Calculated properties

Sr$_2$AgO$_2$I (R$\bar{3}$m, No. 166)
functional: r2SCAN meta-GGA
compression modulus: 50 GPa

iridium palladium silver oxide (IrPd$_2$AgO$_6$) (R3, No. 146)
functional: SevenNet-0 (machine-learned potential)
remark: without LO-TO splitting
maximum zone-center phonon frequency (no LO-TO splitting): 512 cm-1

cubic LaMn$_7$O$_{12}$, 2 GPa
functional: r2SCAN meta-GGA
unit cell dimension a: 7.438 angstrom
crystal density: 5.775 g cm⁻³
average nearest-neighbor distance: 1.981 angstrom
shortest La–neighbor distance in the first coordination shell: 2.646 angstrom
longest La–neighbour distance in the first coordination sphere: 2.646 angstrom
dilatation ΔV/V: -0.954 %

sodium calcium iridium hydride (NaCaIrH$_6$) (P4/nmm, No. 129), ε$_{biax}$ = +1.6% in the (001) plane
functional: HSE06 hybrid DFT
CBM effective mass: 0.53 mₑ

yttrium ruthenium silicide (YRu$_4$Si$_6$) (I$\bar{4}$2m, No. 121), -4.5% [110] uniaxial strain
functional: r2SCAN meta-GGA
DOS near E$_F$ (about ±0.4 eV): 0.341 states/eV per atom
ΔE vs. the undeformed cell: 22.82 meV per atom
stress along the uniaxial loading direction (positive for tension): -10.10 GPa

V-Fe-Ni compound VFe$_2$Ni$_3$ (P4/mmm, No. 123), ε$_{biax}$ = +2.4% in the (001) plane
functional: GGA-PBEsol
DOS near E$_F$ (about ±0.2 eV): 0.832 states/eV per atom
spin polarization around the Fermi energy: -20.38 %
maximum atom-resolved spin moment: 2.558 Bohr magnetons
mean in-plane normal stress in the tension-positive convention: 6.405 GPa

indium tin oxide (InSnO$_3$) (P$\bar{3}$1m, No. 162), ε$_{biax}$ = -2.4% in the (0001) plane
functional: GGA-PBEsol
median photon energy hν for optical transitions: 5.775 eV
ΔE vs. the undeformed cell: 11.12 meV per atom
mean in-plane normal stress in the tension-positive convention: -4.299 GPa

iron cobalt aluminum silicide (Fe$_2$Co$_2$Al$_3$Si) (P4mm, No. 99)
functional: GGA-PBEsol
cell volume per atom: 11.0 Å³ per atom

In$_8$P$_2$As$_4$BiSb (I$\bar{4}$2m, No. 121)
functional: mBEEF
remark: doubtful: it includes the strain energy of another functional's geometry
ΔE$_f$: -0.25 eV per atom

Mo-Ir-Co compound Mo$_2$IrCo$_5$ (Amm2, No. 38), +1.5% [010]/[100] shear strain
functional: GGA-PBEsol
total magnetic moment per atom: 0.19 μB per atom

corundum-type indium oxide (R$\bar{3}$c, No. 167), +2.25% [1$\bar{1}$00]/[11$\bar{2}$0] shear strain
functional: HLE16
CBM effective mass: 0.23 mₑ
lab value: unstrained In2O3 (Ia-3): electron mass 0.3 m_e (density-of-states)

MgPd2 (Pnma)
functional: GGA-PBEsol
ΔE$_f$: -0.57 eV per atom

ZnSbP (P3m1, No. 156)
functional: TM
ΔE$_f$: 0.10 eV per atom

Cu-Au-Sn compound CuAuSn (R$\bar{3}$m, No. 166)
functional: r2SCAN meta-GGA
DOS near E$_F$ (about ±0.2 eV): 0.340 states/eV per atom

Zr$_5$C$_4$O (Immm, No. 71)
functional: DFT-LDA
ΔE$_f$: -1.47 eV per atom

lead rhodium fluoride (PbRhF$_6$) (R$\bar{3}$m, No. 166)
functional: TM
DOS near E$_F$ (about ±0.2 eV): 0.698 states/eV per atom
spin polarization around the Fermi energy: -94.65 %
maximum atom-resolved spin moment: 0.629 Bohr magnetons

orthorhombic AgCNS (Pnnm), +1% biaxial strain in the (001) plane
functional: GGA-PBEsol
harmonic mean of the directional hole effective masses: 0.785 mₑ
ΔE vs. the undeformed cell: 0.172 meV per atom
mean in-plane normal stress in the tension-positive convention: 0.256 GPa

Gd-Pd-Cd compound Gd$_6$Pd$_7$Cd (R$\bar{3}$, No. 148)
functional: PBE+U
maximum atom-resolved spin moment: 6.950 Bohr magnetons

silver copper chloride (AgCuCl$_6$) (P312, No. 149)
functional: DFT-LDA
ΔE$_f$: -0.49 eV per atom

Ga$_4$GeSb$_2$Se (I$\bar{4}$2m, No. 121)
functional: PET-MAD-S 1.6 (machine-learned potential)
modulus of rigidity (Hill average): 29.48 GPa
VRH Young's modulus: 74.31 GPa
elastic stiffness c11: 78.00 GPa
elastic stiffness c12: 38.73 GPa
elastic stiffness c13: 37.57 GPa
elastic stiffness c33: 81.42 GPa

Hf6NiGa2 (P-62m)
functional: SOGGA
ΔE$_f$: -0.43 eV per atom

Nb-Sn compound NbSn (Pm$\bar{3}$m, No. 221)
functional: r2SCAN meta-GGA
DOS near E$_F$ (about ±0.2 eV): 0.821 states/eV per atom
average Fermi velocity: 4.771 10⁵ m/s
total energy with respect to the I4/mmm structure: 204.8 meV per atom

Y-Pt-Pd compound Y$_2$Pt$_3$Pd$_3$ (Pmmm, No. 47)
functional: GGA-PBEsol
ΔE$_f$: -0.93 eV per atom

Hf-Rh-Sn compound HfRhSn (Pnma, No. 62)
functional: HSE06 hybrid DFT
theoretical band-gap energy: 0.00 eV